Task: estimate the the Bethe-Salpeter equation (on r2SCAN's bands, from HSE06's gap) result for GeBr2Cl2 (F-43m) (gap: HSE06).
Answer: first optically allowed excitonic transition energy (using the HSE06 bandgap) 2.67 eV